First-principles data

Na3Sc2UTe6 (space group C2/m)
functional: r2SCAN+rVV10
effective mass of holes in the b direction: 12 m0
hole effective mass along a: 14 m0

IrAuIn3 (space group P2)
functional: r2SCAN
calculated E_g (with SOC): 0.00 eV

CaErO₄B (space group Pnma)
functional: r2SCAN
splitting of the top two valence bands: 0.00 eV

CaCr₄P₄O₁₆ (space group P1)
functional: r2SCAN+U
m_e*[100]: 1.6 m0

Co₂Sc₅Te (space group I4/mcm)
functional: r2SCAN
Drude plasma energy ħΩ_p: 1.47 eV
rms Fermi velocity ⟨v_F²⟩^(1/2): 1.56 ×10⁵ m/s
interconnect figure of merit ρλ: 39.2 ×10⁻¹⁶ Ω m²
lowest plasma frequency ω_p: 1.43 eV
maximum plasma frequency: 1.49 eV
product of bulk resistivity and mean free path (ρ_0λ) along the optimal axis: 37.3 ×10⁻¹⁶ Ω m²

BiSc₃AsO (space group P2₁/m)
functional: r2SCAN
absolute value of eQV_zz/h at the arsenic nucleus: 16.3 MHz
highest pure quadrupole resonance frequency of arsenic: 9.12 MHz
zz component of the O electric-field-gradient tensor in its principal axis system: 0.80 ×10²¹ V/m²
η_Q(O): 0.67
absolute value of eQV_zz/h at the oxygen nucleus: 0.495 MHz
highest pure quadrupole resonance frequency of oxygen: 0.138 MHz

Sn₃Pt₄NiBa₂ (space group P4̄m2)
functional: r2SCAN
μ_Ni: 0.99 μ_B

CuDyGe (space group P6₃mc)
functional: r2SCAN
spectral reflectance R(λ) at 450 nm: 45 %
spectral reflectance R(λ) at 550 nm: 60 %
spectral reflectance R(λ) at 633 nm: 62 %
spectral reflectance R(λ) at 650 nm: 61 %

TmK₃Sb₂O₆ (space group P3̄m1)
functional: HSE06
remark: 4f levels left out
calculated direct band gap: 4.27 eV
calculated E_g (with SOC): 3.76 eV
calculated smallest direct gap including spin–orbit coupling (SOC): 4.19 eV

InNiMg₄ (space group Immm)
functional: r2SCAN
V/N: 20.1 Å3/atom

TiY₃Rb₃S₈ (space group R3̄m)
functional: r2SCAN+rVV10
electron effective mass for density of states calculations: 1.7 m0
effective density of states for electrons at room temperature: 5.7e+19 per cm³
gap to the next-higher conduction band: 0.06 eV
effective hole mass: 0.86 m0
m*_DOS,h: 2.0 m0
effective DOS N_v (T = 300 K): 7.3e+19 per cm³

ScAuOSe (space group P222₁)
functional: r2SCAN
V/N: 19.8 Å3/atom